* iridium (Fm$\bar{3}$m, #225), in tension along [100], other stresses relaxed: DFT (r2SCAN) (remark: past the first instability in r2SCAN) volume change (at 27.5% tensile strain) 13.9 %, volume change (at 30% tensile strain) 15.3 %
* rutile magnesium fluoride, $\mathrm{S_{F}}$ center: DFT (r2SCAN) unpaired electrons (charge +4) 1, unpaired electrons (charge +3) 0.0, unpaired electrons (charge +2) 1, unpaired electrons (charge +1) 0.0, unpaired electrons (charge 0) 1, unpaired electrons (charge -1) 0.0
* wurtzite AlN with compensating vacancies on 4.17% of the cation sites and compensating vacancies on 4.17% of the N sites, stress-free, Al46N46 cell, uniform polarization reversal through the layered hexagonal structure: DFT (LDA) (remark: not checked against measurements) switching barrier 114.8 meV per formula unit, energy of the reversed state relative to the start, with the dopants left in place -0.1 meV per formula unit
* cleavage of the Ge–Sn bond by HF in water for the Ge(OH)$_{3}$-SnH$_{3}$ cluster model of GeSn, 3 further explicit waters, etchant at 1 mol/L, associative path: PBE0-D3(BJ)/SMD//B3LYP-D4 (remark: this method missed its lab check; the vibrations don't confirm a saddle) Gibbs energy of the second transition state relative to the separated reactants (Ge-Sn breaks, 25 °C) 123.8 kJ/mol
* β-Si3N4(0001) with 6.0 Cl and 6.0 NH per nm², recoil ejection of H from the surface, kick along the outward normal to the H atom, which has 1 H-N bond to the surface and lies 1.01 Å below the highest atom, 1.50 nm² cell at 0 K, one trajectory after a recoil of 5.4 eV: r²SCAN molecular dynamics kinetic energy of the H along the normal (at 1.81 fs) 3.29 eV, kinetic energy of the H along the normal (at 4.44 fs) 1.03 eV, kinetic energy of the H along the normal (at 10.61 fs) 0.15 eV, kinetic energy of the H along the normal (at 20.3 fs) 0.15 eV, kinetic energy of the H along the normal (at 28.58 fs) 0.22 eV, kinetic energy of the H along the normal (at 36.31 fs) 0.26 eV
* chlorine-passivated silicon (001) surface with 2×1 periodicity, reaction Ge2H6(g) + Cl* → GeH3* + GeH3Cl(g) (exchange with a surface group; the two bonds swap partners) at a surface Ge atom next to Ge, 2.36 nm² cell: r²SCAN+rVV10 (remark: not checked against measurements) activation barrier (from the adsorbed state) 2.14 eV, transition-state energy (relative to the separated reactants) 1.91 eV, reverse barrier (from the adsorbed products) 2.14 eV
* amorphous In-Ga-Zn oxide (In:Ga:Zn = 3:1:1), O atom (bonded to 2 In and 1 Zn; 2.73 Å from the defect) at an O vacancy holding two H (charge 0; as two H on metals; the missing O was bonded to 2 In and 2 Zn; nearest metals Zn at 1.9 Å, In at 2.2 Å, Zn at 2.5 Å, In at 2.5 Å and Zn at 3.0 Å): DFT (r2SCAN) (remark: not checked against measurements; a learned potential made the glass; with the core hole its sign may differ) initial-state O 1s binding-energy shift (relative to its element's mean in the defect-free film) -0.44 eV, initial-state O 1s binding-energy shift (relative to the same atom without the defect) 0.10 eV
* Ru(0001) at full monolayer H* coverage on fcc sites, reaction SiMe3(NMe2) → C5H14NSi* + H* (by C-H scission; SiMe3(NMe2) = (dimethylamino)trimethylsilane), 1.01 nm² cell: r²SCAN+rVV10 (remark: this method missed its lab check on barriers; a structure isn't fully relaxed; the saddle may be that of another motion) activation barrier (from the adsorbed state) 1.38 eV, transition-state energy (relative to the separated reactants) 0.67 eV
* non-crystalline InGaZnO$_{4}$ formed by cooling at 3 kelvin per picosecond, O atom (bonded to 1 In, 1 Ga and 2 Zn; 3.72 Å from the defect) at an O vacancy (charge 0; the missing O was bonded to 1 In, 1 Ga and 1 Zn; nearest metals In at 1.7 Å, Zn at 2.0 Å, Ga at 2.1 Å, Zn at 2.8 Å and Ga at 3.1 Å): DFT (r2SCAN) (remark: such values missed their lab check; a learned potential made the glass; it may ionize in a larger cell) quadrupole coupling C_Q of ¹⁷O 1.02 MHz, field-gradient asymmetry η 0.82
* wurtzite gallium nitride, $\mathrm{Pt_{Ga}}$ center, neutral, 3 unpaired electrons: HSE06 (partly with r²SCAN force constants) + T-matrix (remark: not checked against measurements; leaves out scattering by the defect's spin or reorientation) resonant phonon-scattering frequency 2.2 THz
* chlorine at the sigma-3 (110) CSL twist boundary of body-centred cubic Mo, one solute atom per 0.84 nm²: RPBE (remark: the same calculation in r2SCAN missed its lab check) segregation energy from a substitutional site in bulk Mo (negative if bound) (most stable site) -0.53 eV
* amorphous TiO2 with 4.1 OH per nm², (1-ethyl-1,4-cyclohexadiene)(ethylbenzene)ruthenium adsorbed, 1.46 nm² cell: transition-state theory on HSE06-D3(BJ)//r²SCAN+rVV10 (remark: not checked against measurements; crowded by its periodic images; one patch of a glass that a learned potential made) Arrhenius activation energy of molecular desorption (250 °C) 1.53 eV, log10 of the rate constant of molecular desorption in s⁻¹ (150 °C) 0.1, log10 of the rate constant of molecular desorption in s⁻¹ (250 °C) 3.6, log10 of the rate constant of molecular desorption in s⁻¹ (350 °C) 6.0, log10 of the rate constant of molecular desorption in s⁻¹ (450 °C) 7.6
* hydroxyl-terminated α-Al$_{2}$O$_{3}$(0001) at a bridging OH coverage of 15.3 nm⁻², C atom (in C3H9HfO3; bonded to 3 H and O; one of 3 alike) of the adsorbed product of the step O-H* + Hf(OMe)4 → O-Hf(OMe)3* + MeOH, coverage 0.73 per nm²: PBEsol ΔSCF on r²SCAN+rVV10 geometries (remark: its lab check passed, but had no case like this; the product may have lower forms) core-level C 1s binding energy (from the vacuum level of the adsorbate-free surface, calibrated to one measured line) 290.33 eV
* B4 zinc oxide, $\mathrm{As_{O}}$ center, charge +1, spin 1, about C1 symmetry, nucleus: Zn with 3 O at 1.92 Å and 1 As at 2.47 Å, 2.47 Å from the atom with the most spin: hybrid DFT (HSE06) (remark: the isotropic part lacks core polarization) isotropic ⁶⁷Zn hyperfine coupling a -4.79 MHz, axial ⁶⁷Zn hyperfine coupling b (A∥ = a + 2b) 5.40 MHz
* CoSn-type PbRh: hybrid DFT (HSE06) (remark: not checked against measurements; the lattice has imaginary phonons at 295 K in one or more functionals) Fermi surface area summed over both spins 19.0 Å⁻², mean Fermi velocity 10.3 ×10⁵ m/s, density of states at the Fermi level 0.259 states/(eV atom)
* SiO2 on Si3N4, N atom (bonded to 1 H at 1.01 Å and 2 Si at 1.70 to 1.74 Å; 5.1 Å from the defect's centre; 2.9 Å into the amorphous Si3N4 from the interface) at an N vacancy (charge -3; 5.8 Å into the amorphous Si3N4 from the interface) in a stack: HSE06 ΔSCF (remark: atoms' shifts narrowly missed their lab check; one small model of the interface; atoms move off their sites) core-level N 1s binding-energy shift (relative to the same atom without the defect) -0.65 eV
* hafnium oxide (Pca2$_{1}$, #29), ($\mathrm{N_{O}}$ + $\mathrm{V_{O}}$) complex, charge 0, spin 1/2, on the O site with 3 Hf at a mean 2.10 Å and the O site with 4 Hf at a mean 2.18 Å, about C1 symmetry, nucleus: Hf with 6 O at 2.06 to 2.26 Å and 1 N at 2.14 Å, 6.39 Å from the atom with the most spin: r²SCAN on HSE06 geometries (remark: the electron may be partly the host's own) net spin on the atom (in its Voronoi cell) 0.011 electrons
* bare cubic TaN(100), distorted, Si atom (in Cl2HSi; bonded to H and 2 Cl, and to Ta of the surface) of reacted SiHCl3 (split into Cl2HSi (on Ta) and Cl (on Ta)), coverage 0.65 per nm²: PBEsol ΔSCF on r²SCAN+rVV10 geometries (remark: not checked against measurements; the thin slab distorts; the surface is metastable, as it has a lower form; the slab is probably too thin, so it may be 0.4 eV off; other products may be lower) core-level Si 2p3/2 binding-energy shift (relative to Si bonded to H and 3 Cl in gaseous SiHCl3, after adding the adsorbate-free surface's work function) -4.50 eV
* the reaction CH3C(O)CH2O* + O* → CH2C(O)CH2O* + OH* on Cu(111): harmonic transition-state theory on rev-vdW-DF2 (remark: this method missed its lab check on barriers) log10 of the forward rate constant in s⁻¹ (200 °C, per site at unit coverages) 9.2, log10 of the forward rate constant in s⁻¹ (300 °C, per site at unit coverages) 9.6, log10 of the forward rate constant in s⁻¹ (400 °C, per site at unit coverages) 9.9, log10 of the backward rate constant in s⁻¹ (300 °C, per site at unit coverages) 9.6
* bare TiN(100) surface, reaction Mo(NMe2)4 → C8H23MoN4* + H* (by C-H scission, on the surface's metal atoms; Mo(NMe2)4 = tetrakis(dimethylamido)molybdenum) at a full inhibitor layer of bis(dimethylamino)dimethylsilane (bound by SiMe2(NMe2)2 → SiC4H12N* + C2H6N*; 1.1 per nm²), less one molecule per cell,, 1.78 nm² cell, gas at 10 Pa: transition-state theory on optB88-vdW//r²SCAN+rVV10 (remark: not checked against measurements; with estimated vibrations) Arrhenius activation energy of the reaction from the adsorbed state (250 °C) 2.27 eV, log10 of the rate constant of the reaction from the adsorbed state in s⁻¹ (250 °C) -8.7, log10 of the reverse rate constant in s⁻¹ (250 °C) -5.1, log10 of the reaction probability per collision (250 °C) -4.5
* silver (Fm$\bar{3}$m, #225), $\mathrm{Mo_{Ag}}$ center: DFT (r2SCAN) (remark: the same calculation in PBEsol missed its lab check) relaxation volume 1.7 Å³, slope of the formation energy with tensile biaxial strain in the (111) plane -12 meV/%, slope of the formation energy with tensile strain under uniaxial stress along [100] -2 meV/%
* stack of amorphous SiO2 on β-Ga2O3(-201), interface 2: DFT (r2SCAN) (remark: one small model of the interface; the same calculation in HSE06 missed its lab check) valence band offset (VBM of β-Ga2O3 less that of amorphous SiO2) 0.33 eV, conduction band offset (CBM of amorphous SiO2 less that of β-Ga2O3) 3.01 eV
* EtCpH adsorbed on Al/Ni-terminated NiAl(110), EtCpH: 1-ethylcyclopentadiene: optB88-vdW//rev-vdW-DF2 (remark: the same calculation in rev-vdW-DF2 missed its lab check on binding energies) harmonic free energy of adsorption at 10 Pa (200 °C) 0.57 eV, harmonic free energy of adsorption at 10 Pa (300 °C) 0.85 eV, harmonic free energy of adsorption at 10 Pa (400 °C) 1.12 eV
* α-quartz SiO2 (P3221), Sb on Si's site, charge 0, spin 1/2, about C1 symmetry, nucleus: Si with 4 O at 1.61 to 1.62 Å, 3.34 Å from the atom with the most spin: DD-PBE0 on HSE06 geometries (remark: the isotropic part lacks core polarization) isotropic ²⁹Si hyperfine coupling a -12.4 MHz, axial ²⁹Si hyperfine coupling b (A∥ = a + 2b) -0.93 MHz